DFT results

r2SCAN meta-GGA run on hexagonal niobium disilicide (P6₂22), Nb-site Rh (RhNb), Δμ_i ≤ 0 and vacancy E_f ≥ 0 as the only bounds on the rich limits, no limits from other compounds (remark: not checked against measurements) finished: dissolution energy of Rh from bulk Rh (Nb-rich) = 1.09 eV, dissolution energy of Rh from bulk Rh (Si-rich) = -0.52 eV
PBEsol on r²SCAN geometries run on cubic titanium(III) nitride (Fm3̄m), N-site Sn (SnN), Δμ_i ≤ 0 and vacancy E_f ≥ 0 as the only bounds on the rich limits, no limits from other compounds (remark: not checked against measurements) finished: dissolution energy of Sn from bulk Sn (Ti-rich) = 8.54 eV, dissolution energy of Sn from bulk Sn (N-rich) = 11.08 eV
r2SCAN meta-GGA run on hexagonal molybdenum monophosphide (P6̄m2), P-site Au (AuP) (remark: not checked against measurements) finished: Au impurity formation energy, referenced to bulk Au and bulk P = 3.63 eV
r2SCAN meta-GGA run on WSi2 (I4/mmm), Sc on W's site (remark: not checked against measurements; may not be converged with the cell's size) finished: Sc impurity formation energy, referenced to bulk Sc and bulk W = 1.10 eV
PBEsol on r²SCAN geometries run on hexagonal dipalladium silicide (P6̄2m), Pd-site Os (OsPd), most stable of the symmetry-inequivalent sites (remark: not checked against measurements) finished: Os impurity formation energy, referenced to bulk Os and bulk Pd = 1.72 eV
RPBE on rescaled r²SCAN geometries run on cubic cobalt monosilicide (P2₁3), Cl at a vacancy trap on the Si sublattice, 7 Co and 3 Si around Cl, counting Si vacancy formation relative to pure Si, Cl supplied by HCl with loss of H₂ (remark: not checked against measurements) finished: solution energy E_sol excluding zero-point energy = 5.54 eV, E_sol incl. r2SCAN ZPE = 5.54 eV
RPBE on r²SCAN geometries run on Ni3Si (Pm-3m), Na on Ni's site, rich limits set by the pure elements or spontaneous vacancies, ignoring other compounds (remark: not checked against measurements) finished: dissolution energy of Na from bulk Na (Ni-rich) = 2.96 eV, dissolution energy of Na from bulk Na (Si-rich) = 2.39 eV
DD-PBE0 on r²SCAN geometries run on an extra Ge atom in amorphous sp²-bonded BN, charge +1, Fermi level at mid-gap, mean over cells' lowest sites (remark: not checked against measurements; the glass is a bond-switching model; the guest binds to a flaw of the glass in some cells; the glass settled further in some cells) finished: dissolution energy with respect to a free Ge atom = -3.14 eV
RPBE on r²SCAN geometries run on hexagonal tantalum(III) nitride (P6̄2m), Mg at an interstitial site (Mgᵢ) (remark: not checked against measurements; may not be converged with the cell's size) finished: E_sol(Mg) vs. bulk Mg = 9.62 eV
RPBE on r²SCAN geometries run on Pt atom dissolved interstitially in amorphous Ti₄₇N₃₃O₂₀, relaxed from the largest voids, site-averaged (remark: not checked against measurements; a learned potential made the glass; the glass settled further at some sites) finished: incorporation energy with respect to bulk Pt = 0.82 eV
PBEsol on rescaled r²SCAN geometries run on cubic cobalt monoaluminide (Pm3̄m), He at a vacancy trap on the Al sublattice, 8 Co and 6 Al around He, counting the energy to form the vacancy, He dissolved from its own gas, removed Al placed in a pure Al reservoir (remark: not checked against measurements; run without spin, though r2SCAN would give the crystal moments) finished: solution energy E_sol excluding zero-point energy = 5.14 eV, E_sol incl. r2SCAN ZPE = 5.24 eV
optB86b-vdW on r²SCAN geometries run on hexagonal hafnium diboride (P6/mmm), Ta at an interstitial site (Taᵢ) (remark: not checked against measurements; may not be converged with the cell's size; it pushes an atom of B off its site) finished: E_sol(Ta) vs. bulk Ta = 14.24 eV
optB86b-vdW on r²SCAN geometries run on ZrC (Fm-3m), Au on Zr's site (remark: not checked against measurements) finished: Au impurity formation energy, referenced to bulk Au and bulk Zr = 6.90 eV
r2SCAN meta-GGA run on W atom dissolved interstitially in amorphous GeSe, total cell charge 0, mean over cells of the lowest-energy site (remark: not checked against measurements; a learned potential made the glass) finished: incorporation energy with respect to bulk W = 1.07 eV, dissolution energy with respect to a free W atom = -6.85 eV
DD-PBE0 on r²SCAN geometries run on an extra Ir atom in amorphous ZrSiO4, charge +1, Fermi level at mid-gap, mean over cells' lowest sites (remark: not checked against measurements; a learned potential made the glass) finished: dissolution energy with respect to a free Ir atom = -3.95 eV
r2SCAN meta-GGA run on orthorhombic titanium disilicide (Cmcm), I at a vacancy trap on the Ti sublattice, I surrounded by 10 Si and 3 Ti, one Si transferred from the Si to the Ti sublattice, including the cost of creating the vacancy, relative to I in gas-phase I2 and pure elemental Ti (remark: not checked against measurements) finished: solution energy E_sol excluding zero-point energy = 8.49 eV, solution energy E_sol including zero-point energy = 8.51 eV
PBEsol on r²SCAN geometries run on tetragonal niobium trialuminide (I4/mmm), Al-site Co (CoAl), lowest of the nonequivalent sites, elemental-reference or zero-vacancy-energy bounds for the rich limits, equilibrium with other compounds disregarded (remark: not checked against measurements) finished: dissolution energy of Co from bulk Co (Nb-rich) = 0.58 eV, dissolution energy of Co from bulk Co (Al-rich) = 1.15 eV
PBEsol on r²SCAN geometries run on hexagonal zirconium boride (P6/mmm), B-site Ag (AgB), Δμ_i ≤ 0 and vacancy E_f ≥ 0 as the only bounds on the rich limits, no limits from other compounds (remark: not checked against measurements; may not be converged with the cell's size) finished: dissolution energy of Ag from bulk Ag (Zr-rich) = 3.83 eV, dissolution energy of Ag from bulk Ag (B-rich) = 5.46 eV
optB86b-vdW on r²SCAN geometries run on Mo2N (I41/amd), Fe on Mo's site (remark: not checked against measurements; the host's order may not be its lowest; the perfect host can distort, which makes this less sure; may not be converged with the cell's size) finished: Fe impurity formation energy, referenced to bulk Fe and bulk Mo = 0.39 eV
RPBE on rescaled r²SCAN geometries run on cubic gold dialuminide (Fm3̄m), S at a vacancy trap on the Al sublattice, S neighboring 4 Au and 6 Al, vacancy creation included, reference states: S₂(g) for added S, elemental aluminum for removed Al (remark: not checked against measurements) finished: solution energy E_sol excluding zero-point energy = 1.25 eV, E_sol incl. r2SCAN ZPE = 1.26 eV
optB86b-vdW on r²SCAN geometries run on tetragonal Ta₄N₃ (I4/mmm), Ta-site Zn (ZnTa), NaCl-type lattice with ordered vacancies, most favourable of the nonequivalent sites (remark: not checked against measurements) finished: Zn impurity formation energy, referenced to bulk Zn and bulk Ta = 1.85 eV
RPBE on r²SCAN geometries run on trigonal divanadium nitride (P3̄1m), vanadium-site Pt (Pt_V) (remark: not checked against measurements) finished: Pt impurity formation energy, referenced to bulk Pt and bulk V = 2.98 eV
r2SCAN meta-GGA run on cubic titanium(IV) carbide (Fm3̄m), P at a vacancy trap on the Ti sublattice, P in a 4C shell, host C pushed off the lattice, vacancy formation included, source PH₃, product H₂, removed Ti as the pure element (remark: not checked against measurements) finished: solution energy E_sol excluding zero-point energy = 5.15 eV, solution energy E_sol including zero-point energy = 5.00 eV
PBEsol on r²SCAN geometries run on tetragonal TiAlN₂ (I4₁/amd), N-site Ir (IrN), alloy with an ordered atomic arrangement (remark: not checked against measurements) finished: defect formation energy of dissolved Ir, chemical potentials set by bulk Ir and N₂ = 8.86 eV